Simulation summary

Q: What does LDA give for ferroelectric lithium tantalate (space group R3c)?
A: The calculated lowest direct bandgap is 3.792 eV.
In experiments on it, the smallest direct gap is 4.9 eV (298 K).

Task: estimate the PBE result for LiCuS (space group P63/mmc) (+2% equibiaxial strain in (0001)) (remark: without LO-TO splitting).
Answer: highest-frequency Γ mode without LO–TO splitting 342 cm^-1